Formula  Space group  Case  Theory  Remark  Result
amorphous Al2O3 with 7.2 OH per nm²  -  reaction SiMe3(OMe) → SiMe3* + OMe* (SiMe3(OMe) = methoxytrimethylsilane), 1.11 nm² cell  optB88-vdW//r2SCAN+rVV10  r2SCAN+rVV10 missed its lab check on barriers; one patch of a glass that a learned potential made; the slab has a lower form  Ea from the adsorbed state 1.16 eV; transition-state energy relative to the separated reactants -0.11 eV
polar orthorhombic HfO2 (space group Pca2_1) with 6.25% of the cations replaced by Al and 6.25% by Ta  -  σ = 0, Hf28Al2Ta2O64 SQS (one configuration), homogeneous P reversal through P4_2/nmc  DFT (r2SCAN)  the same calculation in r2SCAN+rVV10 missed its lab check; the tetragonal structure is distorted; real films switch at far lower fields  intrinsic coercive field from the maximum slope of the switching path, forward 10.0 MV/cm; homogeneous-switching coercive field from the path's steepest slope, backward 12.2 MV/cm
bare CoSi2(111), ending in a Si-Co-Si trilayer  -  surface Si atom (bonded to 3 Co and 3 Si, and to N of the adsorbate; 0.1 Å below the adsorbate-free surface's top heavy atom) beside intact adsorbed N2H4, coverage 0.91 per nm²  RPBE ΔSCF on r2SCAN+rVV10 geometries  its lab check passed, but had no case like this  Fermi-referenced Si 2p3/2 XPS binding energy calibrated to a single measured peak 99.52 eV; Si 2p3/2 core-level shift with respect to the substrate line 0.02 eV
amorphous GaZnO_x (Ga/Zn = 5/1)  -  Ga atom (neighbours O at 1.82, 1.83, 1.84 and 1.87 Å; nearest metal Ga at 3.08 Å; 4.81 Å from the defect) at an O vacancy (charge +1; the missing O was bonded to 2 Ga and 1 Zn; nearest metals Ga at 1.8 Å, Zn at 2.0 Å, Ga at 2.7 Å, Ga at 3.2 Å and Ga at 3.7 Å)  DFT (r2SCAN)  a learned potential made the glass; this form is never the stable one in HSE06  spin-up minus spin-down s-electron count in the atomic PAW sphere 0.003 electrons; on-site p spin magnetisation within the PAW radius 0.002 electrons; on-site d spin population (PAW sphere) 0.001 electrons
clean C54-TiSi2(001)  -  reaction HfCp2Me2 → C12H15Hf* + H* (by C-H scission; HfCp2Me2 = bis(cyclopentadienyl)dimethylhafnium), 1.57 nm² surface unit cell, gas-phase pressure of 10 Pa  transition-state theory on rev-vdW-DF2//r2SCAN+rVV10  this method missed its lab check on sticking probabilities; a lower, reacted state exists; assumes that the H is carried off; its electronic state is in doubt; other bonds change too; the slab has a lower form  log10 of the net rate per site in s⁻¹ at 150 °C, for this reaction in the absence of competing ones 4.1; log10 of the net rate per site in s⁻¹ at 250 °C, for this reaction in the absence of competing ones 4.1; log10 of the net rate per site in s⁻¹ at 350 °C, for this reaction in the absence of competing ones 4.0; log10 of the net rate per site in s⁻¹ at 450 °C, for this reaction in the absence of competing ones 3.9
otherwise hydrogen-terminated Si(001) 2x1 surface  -  reaction Ga(CH3)3(g) → Ga(CH3)2* + CH3* (dissociative adsorption) at neighbouring atoms of two dimers in one row (bare Ge and bare Ge), 2.36 nm² surface cell  r2SCAN+rVV10  -  ZPE correction to the reaction energy, separated reactants → product 0.05 eV
wurtzite AlN  P6_3mc, hexagonal  C interstitial (C_i), q = +2, n_def = 1 × 10²⁰ cm⁻³, no scattering by free carriers  r2SCAN + T-matrix and Boltzmann transport  this method missed its lab check on dopants that give free carriers; the defect's scattering is probably a little low  in-plane (⊥ c) lattice thermal conductivity at 300 K 112 W m⁻¹ K⁻¹; c-axis lattice thermal conductivity κL at 300 K 115 W m⁻¹ K⁻¹
4H-SiC  -  C-site vacancy (V_C), at the k site of C, total magnetic moment 0 μ_B for q = 0 and 1 μ_B for q = -1  hybrid DFT (HSE06)  one charge is never the lowest (negative U); such values missed their lab check  PL FWHM (0 K, hole capture, initial charge -1) 0.40 eV
Pca2₁ ZrO2  -  (011) film, -1% biaxial strain, single domain, axis 1 = long axis, axis 3 ∥ P (fluorite reference)  DFT (LDA)  not checked against measurements  elastic modulus C11 429 GPa; elastic modulus C22 410 GPa; elastic modulus C33 378 GPa; elastic modulus C23 140 GPa; elastic modulus C13 141 GPa; elastic modulus C12 183 GPa
wurtzite-type AlN with zinc substituted on 8.33% and hafnium on 8.33% of the cation sites  -  (0001) film, -2% biaxial strain, one Al40Zn4Hf4N48 SQS, single-domain  DFT-PBEsol  the same calculation in r2SCAN+rVV10 missed its lab check  piezoelectric strain coefficient d33,f of a clamped thin film, normal to the film plane 4.25 pm/V
CNC(CH3)NC adsorbed on Rh(111) already carrying 9.9 O adatoms per square nanometre  -  surface cell area 1.01 nm²  rev-vdW-DF2  this method missed its lab check on clean surfaces; the layer rearranges into a higher form than its reference, and a lower one may exist; the search may have missed a lower arrangement of the layer  ΔE_form with CH4, NH3 and H2 gases as the energy reference 6.40 eV; ΔΔE_ads vs. clean surface (positive = weaker binding) 1.77 eV
tetragonal (P42/nmc) Hf0.5Zr0.5O2 with S on 6.25% of the anion sites  -  relaxed lattice parameters and positions (zero stress), one Hf16Zr16O60S4 SQS, no configurational averaging  r2SCAN+rVV10  not checked against measurements; the tetragonal cell is distorted, and is tetragonal only on average  shortest pseudocubic lattice parameter 5.146 Å; intermediate pseudocubic lattice parameter 5.170 Å; long-axis lattice parameter of the pseudocubic cell 5.290 Å
Al at the (11-24)[1-100] symmetric tilt grain boundary in hcp Ru  -  substituting for Ru 1.2 Å from the boundary plane, one solute atom per 0.65 nm²  DFT (r2SCAN)  this method missed its lab check  solute binding energy relative to a substitutional site in bulk Ru, negative if bound -0.52 eV
amorphous InGaZnO4 of low density (5.24 g/cm³)  -  O atom (bonded to 1 In, 1 Ga and 2 Zn at 1.96 to 2.17 Å), defect-free, quenched sample 7  DFT (r2SCAN)  such values missed their lab check; a learned potential made the glass  ¹⁷O quadrupole coupling constant (C_Q) -1.42 MHz; η (EFG) 0.38
amorphous In-Ga-Zn-O (In:Ga:Zn = 1:3:2)  -  O atom (bonded to 2 In and 1 Ga; 2.72 Å from the defect) at interstitial H (charge +1; as a hydroxyl; nearest metals Ga at 2.5 Å, In at 2.6 Å, Zn at 2.7 Å, Ga at 2.9 Å and Ga at 3.3 Å)  HSE06 on r2SCAN geometries  such values missed their lab check; a learned potential made the glass  ¹⁷O quadrupole coupling constant (C_Q) 5.81 MHz
tungstenite (WS2)  P6_3/mmc, hexagonal  W-site K (K_W)  DD-RSH-CAM  not converged with the cell's size; a charge may not be stable; a lower state may be missing  transition level ε(2−/3−) measured from the VBM 1.60 eV; transition level ε(2−/3−) measured down from the CBM 0.01 eV
Ga-doped polar orthorhombic Hf0.5Zr0.5O2 (Pca2₁) with Ga on 6.25% of cation sites and charge-compensating vacancies on 1.56% of O sites  -  (001) thin film under +2% epitaxial strain, equal biaxial, one Hf15Zr15Ga2O63 SQS supercell, single-domain, Cartesian 1 along the longest lattice vector of the polar cell, 3 along +P with fluorite as the zero of polarization  DFT (r2SCAN)  not checked against measurements  piezoelectric strain coefficient d33,f of a clamped thin film, normal to the film plane -5.43 pm/V
HfSiO4  I41/amd  Sn on Si's site  DD-RSH-CAM  -  transition level ε(0/2−) measured from the VBM 6.71 eV; transition level ε(0/2−) measured down from the CBM 2.15 eV
F on O's site in amorphous In-Zn oxide (In:Zn = 1:2)  -  charge +1, as a fluoride ion, with F bonded to In at 2.13 Å, In at 2.19 Å, In at 2.64 Å  DFT (r2SCAN)  a learned potential made the glass  harmonic wavenumber of the highest localised defect vibration (host immobilised) 432 1/cm; Bader effective charge of that F -0.81 e
N_O in amorphous In-Ga-Zn-O (In:Ga:Zn = 10:1:1)  -  where the host O had one 1.87 Å bond to Ga and two bonds to In of 2.19 and 2.31 Å  hybrid DFT (HSE06)  a learned potential made the glass; not checked against measurements, and a related check on crystals missed; a single hole may be bound too weakly; one site in one model  transition level ε(+/0) measured down from the CBM 0.70 eV; transition level ε(0/−) measured down from the CBM 0.05 eV; transition level ε(+/0) measured from the VBM 1.38 eV; transition level ε(0/−) measured from the VBM 2.03 eV
aqueous [NbO(O2)(OH)2(H2O)2]⁻  -  distorted pentagonal bipyramidal, singlet, ligand bound by 2 O; ligand, in any protonation state: peroxide  B3LYP-D4/C-PCM with no outer waters  -  bond distance d(O–H) for the H with the most positive atomic charge 0.972 Å; zero-point vibrational energy 215.0 kJ/mol; CN(Nb) 7
one Ca atom on free-standing monolayer GaSe with one Se vacancy in the upper face  -  where it lands from above, in a periodic sheet of 63 atoms  r2SCAN+rVV10  -  absolute HOMO level on the vacuum scale, atom side -4.57 eV; absolute LUMO level on the vacuum scale, atom side -3.12 eV
amorphous SiO2 with 4.1 OH per nm²  -  Mo(CO)6 adsorbed on a full inhibitor layer of butyl(dimethylamino)dimethylsilane (bound by SiMe2(nBu)(NMe2) + H* → SiC6H15* + C2H7N; 2.1 per nm²), less one molecule per cell,, 1.45 nm² cell  transition-state theory on ωB97M-V//r2SCAN+rVV10  not checked against measurements; one patch of a glass that a learned potential made; the slab has a lower form; with estimated vibrations  Arrhenius activation energy of molecular desorption at 250 °C 0.48 eV; log10 k_des (k_des in s⁻¹) for desorption of the intact molecule at 150 °C 10.6; log10 k_des (k_des in s⁻¹) for desorption of the intact molecule at 250 °C 11.8; log10 k_des (k_des in s⁻¹) for desorption of the intact molecule at 350 °C 12.5
gaseous Al(OH)2  -  name: dihydroxoaluminium  ωB97X-D3(BJ)  -  ZPE 0.724 eV; lowest vibrational frequency in the harmonic approximation 234 1/cm; highest harmonic vibrational frequency 3959 1/cm